Simulation summary

G0W0@ωB97X-D3(BJ)//ωB97X-D3(BJ) run on gaseous Mo(NtBu)(NMe2)2, name: (tert-butylimido)bis(dimethylamido)molybdenum (remark: not checked against measurements; a ground state's spin is unsure) finished: electron binding energy of occupied level 25, numbered downward from the highest with degenerate levels taken together = 27.2 eV
G0W0@ωB97X-D3(BJ)//ωB97X-D3(BJ) run on gaseous WCl5(OMe2), name: pentachloro(dimethyl ether)tungsten (remark: not checked against measurements) finished: electron binding energy of occupied level 25, numbered downward from the highest with degenerate levels taken together = 25.3 eV, electron binding energy of occupied level 26, numbered downward from the highest with degenerate levels taken together = 33.7 eV
G0W0@ωB97X-D3(BJ)//ωB97X-D3(BJ) run on gaseous Mo(NtBu)(NMe2), name: (tert-butylimido)(dimethylamido)molybdenum (remark: not checked against measurements) finished: electron binding energy of occupied level 25, numbered downward from the highest with degenerate levels taken together = 22.6 eV, electron binding energy of occupied level 26, numbered downward from the highest with degenerate levels taken together = 22.8 eV, electron binding energy of occupied level 27, numbered downward from the highest with degenerate levels taken together = 26.3 eV, electron binding energy of occupied level 28, numbered downward from the highest with degenerate levels taken together = 27.2 eV
G0W0@ωB97X-D3(BJ)//ωB97X-D3(BJ) run on gaseous Mo(CO)4(SMe2), name: tetracarbonyl(dimethyl sulfide)molybdenum (remark: not checked against measurements) finished: electron binding energy of occupied level 25, numbered downward from the highest with degenerate levels taken together = 34.1 eV
G0W0@ωB97X-D3(BJ)//ωB97X-D3(BJ) run on gaseous Zr(MeCp)Me(OMe), name: methoxo(methyl)(methylcyclopentadienyl)zirconium (remark: not checked against measurements) finished: electron binding energy of occupied level 25, numbered downward from the highest with degenerate levels taken together = 35.3 eV, electron binding energy of occupied level 26, numbered downward from the highest with degenerate levels taken together = 36.1 eV
G0W0@ωB97X-D3(BJ)//ωB97X-D3(BJ) run on gaseous Rh(Me-amd)(CO)2, name: dicarbonyl(N,N'-dimethylacetamidinato)rhodium (remark: not checked against measurements) finished: electron binding energy of occupied level 25, numbered downward from the highest with degenerate levels taken together = 29.2 eV, electron binding energy of occupied level 26, numbered downward from the highest with degenerate levels taken together = 34.6 eV
G0W0@ωB97X-D3(BJ)//ωB97X-D3(BJ) run on gaseous ZrCl3(dmp), name: trichloro(3-dimethylaminopropyl)zirconium (remark: not checked against measurements) finished: electron binding energy of occupied level 25, numbered downward from the highest with degenerate levels taken together = 37.6 eV
G0W0@ωB97X-D3(BJ)//ωB97X-D3(BJ) run on gaseous Mn(iPr-amd)2, name: bis(N,N'-diisopropylacetamidinato)manganese (remark: not checked against measurements) finished: electron binding energy of occupied level 25, numbered downward from the highest with degenerate levels taken together = 14.1 eV, electron binding energy of occupied level 26, numbered downward from the highest with degenerate levels taken together = 14.4 eV, electron binding energy of occupied level 27, numbered downward from the highest with degenerate levels taken together = 15.0 eV, electron binding energy of occupied level 28, numbered downward from the highest with degenerate levels taken together = 15.7 eV, electron binding energy of occupied level 29, numbered downward from the highest with degenerate levels taken together = 16.4 eV, electron binding energy of occupied level 30, numbered downward from the highest with degenerate levels taken together = 17.0 eV
G0W0@ωB97X-D3(BJ)//ωB97X-D3(BJ) run on gaseous WCl5(NiPr2), name: pentachloro(diisopropylamido)tungsten (remark: not checked against measurements) finished: electron binding energy of occupied level 25, numbered downward from the highest with degenerate levels taken together = 24.1 eV, electron binding energy of occupied level 26, numbered downward from the highest with degenerate levels taken together = 24.3 eV, electron binding energy of occupied level 27, numbered downward from the highest with degenerate levels taken together = 24.6 eV, electron binding energy of occupied level 28, numbered downward from the highest with degenerate levels taken together = 25.1 eV, electron binding energy of occupied level 29, numbered downward from the highest with degenerate levels taken together = 25.6 eV, electron binding energy of occupied level 30, numbered downward from the highest with degenerate levels taken together = 28.5 eV
G0W0@ωB97X-D3(BJ)//ωB97X-D3(BJ) run on gaseous Fe(acac)3, name: tris(acetylacetonato)iron (remark: not checked against measurements) finished: electron binding energy of occupied level 25, numbered downward from the highest with degenerate levels taken together = 14.7 eV, electron binding energy of occupied level 26, numbered downward from the highest with degenerate levels taken together = 14.8 eV, electron binding energy of occupied level 27, numbered downward from the highest with degenerate levels taken together = 14.8 eV, electron binding energy of occupied level 28, numbered downward from the highest with degenerate levels taken together = 15.0 eV, electron binding energy of occupied level 29, numbered downward from the highest with degenerate levels taken together = 15.1 eV, electron binding energy of occupied level 30, numbered downward from the highest with degenerate levels taken together = 15.2 eV